First-principles data

Calculations on the (0001) surface of Ti2AlN in P63/mmc (ending in Ti over N) with r²SCAN yield an E_vac − E_F of 4.78 eV.
With r²SCAN, we obtain for the (001) surface plane of tetragonal BaMg2InGa in No. 107 (outermost layer half a plane of Ba, subsurface Ga) an E_vac − E_F of 2.20 eV.
With r²SCAN, we obtain for the (001) surface plane of orthorhombic Zr3InN in No. 63 (outermost layer Zr, subsurface N) an E_vac − E_F of 3.53 eV.
Calculations on the (010) surface of Y5Co5Ga in Cmcm (ending in 3 Y over 2 Co) with r²SCAN yield an E_vac − E_F of 2.65 eV.
Calculations on the (001) surface plane of monoclinic BaPt2Si2 in No. 15 (outermost layer Si, subsurface Pt) with r²SCAN yield an E_vac − E_F of 3.82 eV.
With r²SCAN, we obtain for the (100) surface of HfRh in Pm-3m (ending in half a plane of Rh over Hf) an E_vac − E_F of 4.20 eV.
Calculations on the (001) surface of FeCr2Te4 in C2/m (ending in half a plane of Cr over Te) with r²SCAN yield an E_vac − E_F of 4.66 eV.
Calculations on the (110) surface plane of tetragonal Zr2Ga in No. 140 (outermost layer Zr, subsurface 2 Ga) with r²SCAN yield an E_vac − E_F of 3.33 eV.
With r²SCAN, we obtain for the (110) surface of V5Ge3 in I4/mcm (ending in 2 Ge over 2 V) an E_vac − E_F of 4.65 eV.
With r²SCAN, we obtain for the (010) surface plane of orthorhombic CoNi3 in No. 47 (outermost layer CoNi, subsurface 2 Ni) an E_vac − E_F of 4.78 eV.
Calculations on the (110) surface plane of orthorhombic SrPdGa3 in No. 63 (outermost layer Pd, subsurface Sr) with r²SCAN yield an E_vac − E_F of 3.58 eV.
With r²SCAN, we obtain for the (0001) surface plane of hexagonal LaRh6Ge4 in No. 187 (outermost layer Rh3Ge3, subsurface LaRh3Ge) an E_vac − E_F of 4.82 eV.